Calculated properties

When Sr2AgO2Br in R-3m, rhombohedral is calculated with hybrid DFT (HSE06), the calculated E_g is 4.20 eV.
We ran SOGGA on CdV2O6 (cadmium metavanadate) in Amm2, orthorhombic (on the lattice of ZnV2O6) and found that its calculated E_g is 1.56 eV.
When NBrCl in P-1, triclinic (+1.6% biaxial strain in the (100) plane) is calculated with evGW@r2SCAN, the calculated E_g is 5.49 eV.
We ran HSEsol on Ir6Ge2Si in P-6, hexagonal and found that its calculated E_g is 0.00 eV.